First-principles data

(100)-oriented TiCuGeSi surface (P4/nmm), 3.6 Å film by DFT-PBEsol → work function φ 4.1 eV